DFT results

Crystal & Space group & Functional & Bulk modulus B$_0$ [GPa] \\
\hline
ThNiSn & Pnma & r2SCAN & 98 \\
tetragonal Y$_2$Cr$_2$O$_7$ & No. 88 & r²SCAN+U & 209 \\